Within PBE0-D3(BJ)/SMD//B3LYP-D4, the aqueous cleavage of the Si-B bond of SiH2(OH)-BH3⁻ (a cluster model of boron-doped silicon) by water (3 further explicit waters, in pure water, an alternative to the lowest path found, direct path with no adduct) (remark: this method missed its lab check) is found to have a ΔG‡ at 25 °C (maximum rise in G from the reactants or any prior minimum) of 128.0 kJ/mol.
Within ωB97M-V/C-PCM//B3LYP-D4, Si-N bond breaking in silicon nitride (modeled by the cluster Si(NH₂)₂(OH)-NHSiH₃) by H2O with assistance from F⁻ in aqueous solution (3 further explicit waters, etchant at 1 mol/L, associative path) (remark: this method missed its lab check; ωB97M-V's Si-N barriers are far below those from measured etch rates) is found to have a ΔG‡ at 25 °C (maximum rise in G from the reactants or any prior minimum) of 80.3 kJ/mol and a log10 of the per-bond transition state theory rate in s⁻¹ at 25 °C in 1 M etchant of -1.3.
Within LC-ωPBE-D3(BJ)/SMD//B3LYP-D4, the solution-phase oxidation by HO₂⁻ of the Si–Ge linkage in SiHF₂–GeH₃ (a cluster mimicking SiGe, with water as solvent) (3 further explicit waters, etchant at 1 mol/L, multistep oxidation) (remark: this method missed its lab check; ωB97M-V's barriers for Ge and SiGe are far above those from measured etch rates) is found to have a ΔG‡ at 25 °C (maximum rise in G from the reactants or any prior minimum) of 56.4 kJ/mol and a log10 of the per-bond transition state theory rate in s⁻¹ at 25 °C in 1 M etchant of 2.9.
Within ωB97M-V/SMD//B3LYP-D4, aqueous-phase hydrolytic cleavage of the Si–Cl bond of SiCl₃-Cl with H₃O⁺ as the acid (3 further explicit waters, etchant at 1 mol/L, an alternative to the lowest path found, associative path) (remark: this method missed its lab check; probably too high, as the hydronium must stay beside the bond) is found to have a ΔG‡ at 25 °C (maximum rise in G from the reactants or any prior minimum) of 87.7 kJ/mol.
the aqueous cleavage of the Hf-O bond of Hf(OH)3-OTi(OH)3 (a cluster model of doped or mixed HfO2) by H3PO4 (3 further explicit waters, etchant at 1 mol/L, an alternative to the lowest path found, a path on which the metal first binds the new group) was studied in ωB97M-V/C-PCM//B3LYP-D4 (remark: this method missed its lab check; rough, as a constrained structure stands in for a saddle; the metal has fewer neighbors than in many solids, so may react far more easily than its film; the metal may hold too few waters; ωB97M-V's barriers on metals are below measured ones; forms with a further bridge, which can be much lower, were left out), where its ΔG‡ at 25 °C (maximum rise in G from the reactants or any prior minimum) equals 122.3 kJ/mol.
Within ωB97M-V/SMD//B3LYP-D4, Si–Si bond scission by HF₂⁻ in water for the silicon model cluster SiH(OH)₂–SiH₃ (3 further explicit waters, etchant at 1 mol/L, associative path) (remark: this method missed its lab check) is found to have a ΔG‡ at 25 °C (maximum rise in G from the reactants or any prior minimum) of 51.4 kJ/mol, a log10 of the per-bond transition state theory rate in s⁻¹ at 25 °C in 1 M etchant of 3.8 and a log_10 of the per-bond second-order Eyring rate constant (M⁻¹ s⁻¹) at 25 °C in the dilute limit of 3.8.
the Si–N bond-breaking reaction between OH⁻ and a cluster mimicking silicon nitride (Si(NHSiH₃)₂(OH)-NHSiH₃) under aqueous conditions (3 further explicit waters, etchant at 1 mol/L, associative path) was studied in LC-ωPBE-D3(BJ)/SMD//B3LYP-D4 (remark: this method missed its lab check; ωB97M-V's Si-N barriers are far below those from measured etch rates), where its ΔG‡ at 25 °C (maximum rise in G from the reactants or any prior minimum) equals 64.0 kJ/mol and its log10 of the per-bond transition state theory rate in s⁻¹ at 25 °C in 1 M etchant equals 1.6.
Si–H bond cleavage in Si(OH)F₂-H by OH⁻ in aqueous solution (3 further explicit waters, etchant at 1 mol/L, associative path) was studied in ωB97M-V/SMD//B3LYP-D4 (remark: this method missed its lab check), where its ΔG‡ at 25 °C (maximum rise in G from the reactants or any prior minimum) equals 74.1 kJ/mol, its log10 of the per-bond transition state theory rate in s⁻¹ at 25 °C in 1 M etchant equals -0.2 and its log_10 of the per-bond second-order Eyring rate constant (M⁻¹ s⁻¹) at 25 °C in the dilute limit equals 9.5.
the aqueous cleavage of the Ti-N bond of Ti(NH2)3-NHTi(NH2)3 (a cluster model of a nitrogen-rich nitride of Ti) by H2O2 (keeping its O-O bond) (3 further explicit waters, etchant at 1 mol/L, an alternative to the lowest path found, a path on which the metal first binds the new group) was studied in LC-ωPBE-D3(BJ)/SMD//B3LYP-D4 (remark: this method missed its lab check; the metal has fewer neighbors than in many solids, so may react far more easily than its film; the metal may hold too few waters; ωB97M-V's barriers on metals are below measured ones; forms with a further bridge, which can be much lower, were left out), where its ΔG‡ at 25 °C (maximum rise in G from the reactants or any prior minimum) equals 54.1 kJ/mol.
Within LC-ωPBE-D3(BJ)/SMD//B3LYP-D4, the oxidation of Si(SiH₃)(OH)₂-SiH₃ (a cluster analogue of silicon) at its Si-Si linkage by H₂O₂ plus NH₃ in aqueous media (3 further explicit waters, etchant at 1 mol/L, its parts already together, multistep oxidation) (remark: this method missed its lab check) is found to have a ΔG‡ at 25 °C (maximum rise in G from the reactants or any prior minimum) of 62.1 kJ/mol and a per-bond log10 TST rate (rate in s⁻¹) for 1 M preassociated etchant at T = 25 °C of 1.9.
rupture of the silicon–carbon bond of the low-k organosilicate model compound SiF₃-CH₃ by the F⁻ anion in an aqueous medium (3 further explicit waters, etchant at 1 mol/L, an alternative to the lowest path found, associative path) was studied in r²SCAN-D4/SMD//B3LYP-D4 (remark: this method missed its lab check; rough, as a constrained structure stands in for a saddle), where its ΔG‡ at 25 °C (maximum rise in G from the reactants or any prior minimum) equals 113.5 kJ/mol.
the aqueous cleavage of the Si-C bond of Si(OH)2F-CH3 (a cluster model of a low-k organosilicate) by F⁻ (3 further explicit waters, etchant at 1 mol/L, associative path) was studied in ωB97M-V/SMD//B3LYP-D4 (remark: this method missed its lab check), where its ΔG‡ at 25 °C (maximum rise in G from the reactants or any prior minimum) equals 172.5 kJ/mol, its log10 of the per-bond transition state theory rate in s⁻¹ at 25 °C in 1 M etchant equals -17.4 and its log_10 of the per-bond second-order Eyring rate constant (M⁻¹ s⁻¹) at 25 °C in the dilute limit equals -17.4.
the aqueous etch step in which HF and H₃O⁺ together break the Si-O bond of the Ti-silicate cluster Si(OH)₃-OTi(OH)₃ (3 further explicit waters, etchant at 1 mol/L, its parts already together, an alternative to the lowest path found, associative path) was studied in ωB97M-V/SMD//B3LYP-D4 (remark: this method missed its lab check; the metal has fewer neighbors than in many solids, so may react far more easily than its film; the metal may hold too few waters; forms with a further bridge, which can be much lower, were left out), where its ΔG‡ at 25 °C (maximum rise in G from the reactants or any prior minimum) equals 43.0 kJ/mol.
the aqueous cleavage of the Si-Ge bond of SiH2(OH)-Ge(GeH3)3 (a cluster model of SiGe) by OH⁻ (3 further explicit waters, etchant at 1 mol/L, associative path) was studied in ωB97M-V/C-PCM//B3LYP-D4 (remark: this method missed its lab check; ωB97M-V's barriers for Ge and SiGe are far above those from measured etch rates), where its ΔG‡ at 25 °C (maximum rise in G from the reactants or any prior minimum) equals 51.5 kJ/mol and its log10 of the per-bond transition state theory rate in s⁻¹ at 25 °C in 1 M etchant equals 3.8.
Within r²SCAN-D4/SMD//B3LYP-D4, the aqueous cleavage of the Si-O bond of SiH-O at a corner of the cage Si4O6, whose other corners bear H (a cluster model of hydrogen silsesquioxane) by water (3 further explicit waters, in pure water, an alternative to the lowest path found, associative path) (remark: this method missed its lab check; rough, as a constrained structure stands in for a saddle) is found to have a ΔG‡ at 25 °C (maximum rise in G from the reactants or any prior minimum) of 47.5 kJ/mol.
Within LC-ωPBE-D3(BJ)/SMD//B3LYP-D4, the aqueous-phase peroxyacetic acid oxidation of the Si-H bond in a Si(SiH₃)(SnH₃)(OH)-H cluster representing SiGeSn (3 further explicit waters, etchant at 1 mol/L, multistep oxidation) (remark: this method missed its lab check) is found to have a ΔG‡ at 25 °C (maximum rise in G from the reactants or any prior minimum) of 136.6 kJ/mol and a log10 of the per-bond transition state theory rate in s⁻¹ at 25 °C in 1 M etchant of -11.1.
Within r²SCAN-D4/SMD//B3LYP-D4, the aqueous cleavage of the Si-N bond of Si(OH)2-NH in the ring Si(OH)2NH(SiH2NH)2 (a cluster model of silicon nitride) by HF with H3O⁺ (3 further explicit waters, etchant at 1 mol/L, its parts already together, an alternative to the lowest path found, associative path) (remark: this method missed its lab check; rough, as a constrained structure stands in for a saddle; ωB97M-V's Si-N barriers are far below those from measured etch rates) is found to have a ΔG‡ at 25 °C (maximum rise in G from the reactants or any prior minimum) of 23.4 kJ/mol.
the oxidation of the Ge–Si bond in the SiGe cluster model Ge(SiH₃)₃-SiH₃ by H₂O₂ in aqueous solution (3 further explicit waters, etchant at 1 mol/L, one-step oxidation) was studied in ωB97M-V/SMD//B3LYP-D4 (remark: this method missed its lab check; ωB97M-V's barriers for Ge and SiGe are far above those from measured etch rates), where its ΔG‡ at 25 °C (maximum rise in G from the reactants or any prior minimum) equals 122.3 kJ/mol, its log10 of the per-bond transition state theory rate in s⁻¹ at 25 °C in 1 M etchant equals -8.6 and its log_10 of the per-bond second-order Eyring rate constant (M⁻¹ s⁻¹) at 25 °C in the dilute limit equals -8.6.
the aqueous cleavage of the Si-Si bond of SiH2(OH)-Si(SiH3)3 (a cluster model of silicon) by HF2⁻ (3 further explicit waters, etchant at 1 mol/L, associative path) was studied in PBE0-D3(BJ)/SMD//B3LYP-D4 (remark: this method missed its lab check), where its ΔG‡ at 25 °C (maximum rise in G from the reactants or any prior minimum) equals 50.7 kJ/mol and its log10 of the per-bond transition state theory rate in s⁻¹ at 25 °C in 1 M etchant equals 3.9.
Within ωB97M-V/SMD//B3LYP-D4, the aqueous cleavage of the Si-Si bond of SiH2F-SiH3 (a cluster model of silicon) by HF (3 further explicit waters, etchant at 1 mol/L, associative path) (remark: this method missed its lab check) is found to have a ΔG‡ at 25 °C (maximum rise in G from the reactants or any prior minimum) of 83.7 kJ/mol, a log10 of the per-bond transition state theory rate in s⁻¹ at 25 °C in 1 M etchant of -1.9 and a log_10 of the per-bond second-order Eyring rate constant (M⁻¹ s⁻¹) at 25 °C in the dilute limit of -1.9.
the aqueous cleavage of the Si-N bond of Si(NH2)2F-NHSiH3 (a cluster model of silicon nitride) by H3PO4 (1 further explicit water, etchant at 1 mol/L, associative path) was studied in r²SCAN-D4/SMD//B3LYP-D4 (remark: this method missed its lab check; probably overstates the barrier, as another protonated group would leave first; ωB97M-V's Si-N barriers are far below those from measured etch rates), where its ΔG‡ at 25 °C (maximum rise in G from the reactants or any prior minimum) equals 31.0 kJ/mol and its log10 of the per-bond transition state theory rate in s⁻¹ at 25 °C in 1 M etchant equals 7.4.
hydrolytic Si–N scission by liquid H2O in a Si(OH)₃-NH₂ cluster representing silicon nitride (4 further explicit waters, in pure water, associative path) was studied in r²SCAN-D4/SMD//B3LYP-D4 (remark: this method missed its lab check; ωB97M-V's Si-N barriers are far below those from measured etch rates), where its ΔG‡ at 25 °C (maximum rise in G from the reactants or any prior minimum) equals 34.7 kJ/mol and its decadic logarithm of the Eyring–Polanyi rate per bond in s⁻¹ at 25 °C in neat water equals 6.7.
neutral Si–Ge bond hydrolysis in SiF₃–GeH₃ (SiGe cluster model) in water (3 further explicit waters, in pure water, associative path) was studied in r²SCAN-D4/SMD//B3LYP-D4 (remark: this method missed its lab check; ωB97M-V's barriers for Ge and SiGe are far above those from measured etch rates), where its ΔG‡ at 25 °C (maximum rise in G from the reactants or any prior minimum) equals 66.3 kJ/mol and its decadic logarithm of the Eyring–Polanyi rate per bond in s⁻¹ at 25 °C in neat water equals 1.2.
Sn–O bond cleavage in Sn(OH)₃-OSn(OH)₃ (a cluster model of SnO₂) by HF in aqueous solution (no further explicit waters, etchant at 1 mol/L, a path on which the metal first binds the new group) was studied in PBE0-D3(BJ)/SMD//B3LYP-D4 (remark: this method missed its lab check; the metal has fewer neighbors than in many solids, so may react far more easily than its film; the metal may hold too few waters; ωB97M-V's barriers on metals are below measured ones; forms with a further bridge, which can be much lower, were left out), where its ΔG‡ at 25 °C (maximum rise in G from the reactants or any prior minimum) equals 59.8 kJ/mol and its log10 of the per-bond transition state theory rate in s⁻¹ at 25 °C in 1 M etchant equals 2.3.
Within LC-ωPBE-D3(BJ)/SMD//B3LYP-D4, the aqueous cleavage of the Ge-O bond of GeH2(SiH3)-OH (a cluster model of SiGe) by HF2⁻ (3 further explicit waters, etchant at 1 mol/L, an alternative to the lowest path found, associative path) (remark: this method missed its lab check; rough, as a constrained structure stands in for a saddle) is found to have a ΔG‡ at 25 °C (maximum rise in G from the reactants or any prior minimum) of 56.5 kJ/mol.
HF attack on cluster-modeled low-k organosilicate (SiF₃-CH₃) in water with Si-C bond rupture (no further explicit waters, etchant at 1 mol/L, direct path with no adduct) was studied in r²SCAN-D4/SMD//B3LYP-D4 (remark: this method missed its lab check), where its ΔG‡ at 25 °C (maximum rise in G from the reactants or any prior minimum) equals 150.3 kJ/mol and its log10 of the per-bond transition state theory rate in s⁻¹ at 25 °C in 1 M etchant equals -13.5.
the aqueous oxidation of the Si-Si bond of SiH3-SiH3 (a cluster model of silicon) by H2O2 with NH3 (3 further explicit waters, etchant at 1 mol/L, its parts already together, multistep oxidation) was studied in ωB97M-V/C-PCM//B3LYP-D4 (remark: this method missed its lab check), where its ΔG‡ at 25 °C (maximum rise in G from the reactants or any prior minimum) equals 87.3 kJ/mol and its per-bond log10 TST rate (rate in s⁻¹) for 1 M preassociated etchant at T = 25 °C equals -2.5.
Within r²SCAN-D4/SMD//B3LYP-D4, the Si–N bond-breaking reaction between H₂PO₄⁻ and a cluster mimicking silicon nitride (Si(NH₂)₃-NH₂) under aqueous conditions (3 further explicit waters, etchant at 1 mol/L, an alternative to the lowest path found, associative path) (remark: this method missed its lab check; ωB97M-V's Si-N barriers are far below those from measured etch rates) is found to have a ΔG‡ at 25 °C (maximum rise in G from the reactants or any prior minimum) of 35.2 kJ/mol.
the aqueous cleavage of the Ge-O bond of GeF3-OGe(OH)3 (a cluster model of GeO2) by HF with H3O⁺ (3 further explicit waters, etchant at 1 mol/L, its parts already together, an alternative to the lowest path found, associative path) was studied in PBE0-D3(BJ)/SMD//B3LYP-D4 (remark: this method missed its lab check; rough, as a constrained structure stands in for a saddle), where its ΔG‡ at 25 °C (maximum rise in G from the reactants or any prior minimum) equals 36.9 kJ/mol.
the Si(OH)₂F-SiH₃ + HO₂⁻ reaction in water (Si–Si bond oxidation, silicon cluster model) (3 further explicit waters, etchant at 1 mol/L, multistep oxidation) was studied in DLPNO-CCSD(T)/CBS//B3LYP-D4 plus ωB97M-V/SMD solvation (remark: this method missed its lab check), where its ΔG‡ at 25 °C (maximum rise in G from the reactants or any prior minimum) equals 29.5 kJ/mol and its log10 of the per-bond transition state theory rate in s⁻¹ at 25 °C in 1 M etchant equals 7.6.
the aqueous cleavage of the Si-Br bond of SiH3-Br by F⁻ (3 further explicit waters, etchant at 1 mol/L, associative path) was studied in r²SCAN-D4/SMD//B3LYP-D4 (remark: this method missed its lab check; rough, as its top isn't a saddle), where its ΔG‡ at 25 °C (maximum rise in G from the reactants or any prior minimum) equals 29.5 kJ/mol and its log10 of the per-bond transition state theory rate in s⁻¹ at 25 °C in 1 M etchant equals 7.6.
neutral Si–N bond hydrolysis in Si(OH)₃–NHCH₃ (SiCN cluster model) in water (3 further explicit waters, in pure water, associative path) was studied in ωB97M-V/SMD//B3LYP-D4 (remark: this method missed its lab check; ωB97M-V's Si-N barriers are far below those from measured etch rates), where its ΔG‡ at 25 °C (maximum rise in G from the reactants or any prior minimum) equals 51.7 kJ/mol and its decadic logarithm of the Eyring–Polanyi rate per bond in s⁻¹ at 25 °C in neat water equals 3.7.